Task: estimate the rev-vdW-DF2//r²SCAN+rVV10 result for an inhibitor layer of butylsilane (bound by SiH3(nBu) + H* → SiC4H11* + H2) on a-HfO₂ with a surface OH coverage of 6.7 per nm² (supercell area of 1.19 nm²) (remark: r2SCAN+rVV10 missed its lab check on layers' densities and losses; one patch of a glass that a learned potential made; this layer may not form).
Answer: maximum coverage before sites run out or added molecules gain over 0.6 eV less than the first 4.2 molecules per nm²

Task: estimate the r²SCAN+rVV10 result for bis(ethylcyclopentadienyl)ruthenium adsorbed on a full inhibitor layer of phenylphosphonic acid (bound by PhPO3H2 → PC6H6O3* + ½ H2; 1.9 per nm²), less one molecule per cell, on clean (0001) surface of ruthenium (supercell area of 1.57 nm²) (remark: not checked against measurements).
Answer: adsorption energy for molecular (undissociated) adsorption, negative if favorable -1.44 eV

Task: estimate the transition-state theory on optB88-vdW//r²SCAN+rVV10 result for the reaction [C6H5N]H* + HfCp(OMe)3 → [C6H5N]Hf(C5H5)(OMe)2* + MeOH (HfCp(OMe)3 = (cyclopentadienyl)trimethoxohafnium) at a full inhibitor layer of aniline (bound by aniline → C6H6N* + ½ H2; 2.7 per nm²) on bare W(110) (1.48 nm² cell, gas at 10 Pa) (remark: not checked against measurements; with estimated vibrations).
Answer: Arrhenius activation energy referenced to the adsorbed state at 250 °C 0.85 eV, log10 k_fwd (k_fwd in s⁻¹, adsorbed reactant) at 250 °C -1.2, log10 of the reverse rate constant in s⁻¹ at 250 °C 11.1 and log10 of the reaction probability per surface collision at 250 °C -10.6

Task: estimate the transition-state theory on rev-vdW-DF2//r²SCAN+rVV10 result for the reaction C4H10O3P* + H2 → BuPO3H2 + H* at a full inhibitor layer of butylphosphonic acid (bound by BuPO3H2 → PC4H10O3* + ½ H2; 5.9 per nm²) on clean (110) surface of molybdenum (1.54 nm² periodic slab, gas held at 10 Pa) (remark: r2SCAN+rVV10 missed its lab check on layers' densities and losses; a higher saddle may lie on the way; a lower path may exist; other bonds change too).
Answer: log10 of the reaction probability per surface collision at 250 °C -13.4

Q: What does r²SCAN+rVV10 give for the reaction [C6H5S]* + Mo(CO)6 → [C6H5S]Mo(CO)5* + CO at a full inhibitor layer of benzenethiol (bound by PhSH → C6H5S* + ½ H2; 2.8 per nm²), less one molecule per cell, on bare (100) face of TiN (supercell area of 1.78 nm²)?
A: The transition-state Mo–S distance (reacting atoms) is 3.22 Å and the transition-state Mo–C distance (reacting atoms) is 2.78 Å.

Task: estimate the r²SCAN+rVV10 result for tricarbonyl(trimethylenemethane)ruthenium adsorbed on a full inhibitor layer of imidazole (bound by imidazole → C3H3N2* + ½ H2; 6.1 per nm²), less one molecule per cell, on clean (111) surface of copper (supercell area of 1.48 nm²) (remark: not checked against measurements).
Answer: adsorption energy for molecular (undissociated) adsorption, negative if favorable -0.59 eV

Task: estimate the transition-state theory on optB88-vdW//r²SCAN+rVV10 result for the reaction Ru(chd)(CO)2* + H2 → RuH(CO)2(chd·H)* (and then RuC8H10O2 leaves to the gas) on amorphous Al2O3 with 7.2 OH per nm², carrying the product of Ru(chd)(CO)3 → Ru(chd)(CO)2* + CO (1.11 nm² cell, gas at 10 Pa) (remark: not checked against measurements; one patch of a glass that a learned potential made; the saddle covers only part of the step; the saddle may be that of another motion; the slab has a lower form; with estimated vibrations).
Answer: log10 k_fwd (k_fwd in s⁻¹, adsorbed reactant) at 250 °C 4.7

Task: estimate the optB88-vdW//r²SCAN+rVV10 result for the reaction C6H11* + H2O → C6H12O + H* at a full inhibitor layer of 3-hexyne (bound by hexyne + H* → C6H11*; 2.7 per nm²) on a-MoO₃ with 4.1 OH/nm² (Mo native oxide model) (supercell area of 1.46 nm²) (remark: r2SCAN+rVV10 missed its lab check on layers' densities and losses; a higher saddle may lie on the way; an unconfirmed saddle; one patch of a glass that a learned potential made).
Answer: reaction barrier from the adsorbed state 1.79 eV and TS energy relative to separated reactants 0.88 eV

Q: What does RPBE//r²SCAN+rVV10 give for the reaction C2H3O2* + H2 → AcOH + H* at a full inhibitor layer of acetic acid (bound by AcOH → C2H3O2* + ½ H2; 5.2 per nm²) on bare TaN(100) (cubic, distorted) (supercell area of 1.54 nm²) (remark: r2SCAN+rVV10 missed its lab check on layers' densities and losses; a structure isn't fully relaxed; the ideal slab's distortion is peculiar to this cell; the top comes before the co-reactant splits)?
A: The reaction barrier from the adsorbed state is 1.15 eV and the TS energy relative to separated reactants is 1.35 eV.

Task: estimate the rev-vdW-DF2//r²SCAN+rVV10 result for the reaction F* + Hf(NEtMe)4 → NEtMe* + HfF(NEtMe)3 (Hf(NEtMe)4 = tetrakis(ethylmethylamido)hafnium) on a-SiO₂ surface covered with fluorine at 4.1 atoms/nm² (supercell area of 1.45 nm²) (remark: not checked against measurements; one patch of a glass that a learned potential made; the slab has a lower form).
Answer: ΔE_r for forming the adsorbed products from the non-interacting reactants -1.00 eV, ΔE_rxn (separated reactants → separated products) -0.68 eV and by-product desorption energy 0.32 eV

Task: estimate the rev-vdW-DF2//r²SCAN+rVV10 result for the reaction C6H11O* + H* → C6H12O at a full inhibitor layer of 3-hexyne (bound by hexyne + H* → C6H11*; 2.8 per nm²) on model of the native oxide film on cobalt, wurtzite CoO(0001) with bridging OH at a surface density of 5.7 nm⁻² (supercell area of 1.40 nm²) (remark: r2SCAN+rVV10 missed its lab check on layers' densities and losses; the saddle may be that of another motion; this method nearly closes the oxide's gap).
Answer: activation energy 1.48 eV

Q: What does transition-state theory on rev-vdW-DF2//r²SCAN+rVV10 give for the reaction O-H* + MoO2Cl2 → O-MoOCl2(OH)* on Si₀.₅Ge₀.₅(100) with Si–Ge dimers each carrying OH on the Si and H on the Ge, the OH alternating sides along the row (1.22 nm² periodic slab, gas held at 10 Pa) (remark: this method missed its lab check on sticking probabilities; a lower, reacted state exists; one random arrangement of the alloy; the product can fall back, so it assumes a further step that takes 1 s; with estimated vibrations)?
A: The log₁₀ of the net reaction rate per surface site (s⁻¹) at 150 °C, side reactions ignored is -3.5, the log₁₀ of the net reaction rate per surface site (s⁻¹) at 250 °C, side reactions ignored is -5.6, the log₁₀ of the net reaction rate per surface site (s⁻¹) at 350 °C, side reactions ignored is -6.9 and the log₁₀ of the net reaction rate per surface site (s⁻¹) at 450 °C, side reactions ignored is -7.9.

Q: What does rev-vdW-DF2//r²SCAN+rVV10 give for MoO2Cl2 adsorbed on a full inhibitor layer of butylphosphonic acid (bound by BuPO3H2 + OH* → PC4H10O3* + H2O; 1.4 per nm²), less one molecule per cell, on amorphous WO₃ surface bearing 4.1 OH groups per square nanometer, a model of the native oxide on W metal (supercell area of 1.46 nm²) (remark: not checked against measurements; one patch of a glass that a learned potential made)?
A: The adsorption energy for molecular (undissociated) adsorption, negative if favorable is -0.70 eV.

Task: estimate the transition-state theory on rev-vdW-DF2//r²SCAN+rVV10 result for the reaction Ru(tmm)(CO)3 → Ru(tmm)(CO)2* + CO* (Ru(tmm)(CO)3 = tricarbonyl(trimethylenemethane)ruthenium) on bare (100) face of TiC (1.21 nm² periodic slab, gas held at 10 Pa) (remark: this method missed its lab check on sticking probabilities; a lower, reacted state exists).
Answer: log10 k_fwd (k_fwd in s⁻¹, adsorbed reactant) at 250 °C 6.3

Task: estimate the transition-state theory on rev-vdW-DF2//r²SCAN+rVV10 result for the reaction O-H* + RuCp2 → O-Ru(C5H5)* + CpH (RuCp2 = bis(cyclopentadienyl)ruthenium) on amorphous Si2N2O with 1.7 NH2, 3.4 OH and 3.4 NH per nm² (1.18 nm² cell, gas at 10 Pa) (remark: this method missed its lab check on sticking probabilities; its edge-sharing tetrahedra may be unusually reactive; one patch of a glass that a learned potential made; the slab has a lower form).
Answer: Arrhenius activation energy referenced to the adsorbed state at 250 °C 2.03 eV, log10 k_fwd (k_fwd in s⁻¹, adsorbed reactant) at 250 °C -7.1, log10 of the reverse rate constant in s⁻¹ at 250 °C 6.7 and log₁₀ of the forward reaction rate per surface site (s⁻¹) at 250 °C, back reaction ignored -14.0

Q: What does transition-state theory on optB88-vdW//r²SCAN+rVV10 give for the reaction HfCp(NMe2)3 → Hf(NMe2)3* + C5H5* (HfCp(NMe2)3 = (cyclopentadienyl)tris(dimethylamido)hafnium) on clean (111) surface of iridium (1.02 nm² periodic slab, gas held at 10 Pa) (remark: r2SCAN+rVV10 missed its lab check on sticking probabilities; crowded by its periodic images; the adsorbed molecule has a nearly broken bond; with estimated vibrations)?
A: The log10 k_fwd (k_fwd in s⁻¹, adsorbed reactant) at 250 °C is -1.8.